| crystal | symmetry | case | theory | remark | result |
|---|---|---|---|---|---|
| aluminium nitride (AlN) | - | complex of Sc at the Al position and a N-site vacancy, charge 0, spin 1/2, about Cs symmetry, nucleus: Sc with 4 N at 2.08 to 2.88 Å, part of the defect and with the most spin | r²SCAN on HSE06 geometries | not checked against measurements | C_Q(⁴⁵Sc) 26.4 MHz |
| magnesia (MgO) | - | complex of Sc at the Mg position and a Mg-site vacancy, charge 0, spin 1/2, about Cs symmetry, nucleus: Sc with 6 O at 2.03 to 2.18 Å, part of the defect, 4.59 Å from the atom with the most spin | r²SCAN on HSE06 geometries | not checked against measurements; HSE06, which gave the structure, may spread the hole too far | C_Q(⁴⁵Sc) 8.84 MHz |
| monoclinic ZrO2 | P21/c | Al on Zr's site next to Sc on Zr's site, charge -1, spin 1/2, about C1 symmetry, nucleus: Sc with 7 O at 2.06 to 2.37 Å, part of the defect, 2.37 Å from the atom with the most spin | r²SCAN on HSE06 geometries | not checked against measurements; this charge is never the stable one | C_Q(⁴⁵Sc) -17.4 MHz |
| ordered Hf0.5Zr0.5O2 | Pc, No. 7 | complex of Sc at the Hf position and Y at the Zr position, polar orthorhombic phase, Hf and Zr in alternate (001) planes, charge -1, spin 1/2, about C1 symmetry, nucleus: Sc with 7 O at 2.11 to 2.33 Å, part of the defect, 2.12 Å from the atom with the most spin | r²SCAN on HSE06 geometries | not checked against measurements; this charge is never the stable one | C_Q(⁴⁵Sc) -13.4 MHz |
| wurtzite GaN | P63mc | Mn on Ga's site next to Sc on Ga's site, charge 0, spin 2, about Cs symmetry, nucleus: Sc with 4 N at 2.05 to 2.09 Å, part of the defect, 3.17 Å from the atom with the most spin | hybrid DFT (HSE06) | not checked against measurements | C_Q(⁴⁵Sc) -6.09 MHz; electric field gradient asymmetry parameter 0.42 |